Q: What does DFT (r2SCAN) give for the (1 0 0) surface plane of monoclinic iridium boride Ir2B3 in No. 12 (t_film = 5.2 Å)?
A: The electronic DOS in a window of about ±0.2 eV centered on the Fermi energy is 0.278 states/eV per atom.

Task: estimate the DFT (PBEsol) result for tetragonal strontium tin ruthenium oxide Sr2SnRuO6 in No. 87.
Answer: electronic DOS in a window of about ±0.4 eV centered on the Fermi energy 0.366 states/eV per atom, spin polarization near EF -83.60 % and largest on-site spin moment 1.376 μ_B

Task: estimate the PBE+D3(BJ) result for a substitutional yttrium impurity at the hafnium site (next to 6 Se) in monoclinic HfTaSe3Te in No. 6 (Y doping level: 12.5%).
Answer: electronic DOS in a window of about ±0.4 eV centered on the Fermi energy 0.382 states/eV per atom

Q: What does HSE06@PBE give for the (1 1 0) surface plane of tetragonal SnSiGe2 in No. 122 (H-capped slab of thickness 8.2 Å)?
A: The calculated electronic band gap is 1.7 eV.